DFT results

When Hf0.5Ti0.5O2 (orthorhombic, Pbcn) is measured, the optical gap is 3.42 eV (film, as deposited, indirect allowed transition, XPS Hf:Ti 0.48:0.52, optical absorption). When ordered Hf0.5Ti0.5O2 in Pm is calculated with HSE06, the computed band gap is 3.92 eV.
When C2H6Cd in P2_1/c is calculated with HSE06+D3 (remark: doubtful), the directional harmonic mean hole mass ⟨1/mh*⟩⁻¹ is 1.385 m_0.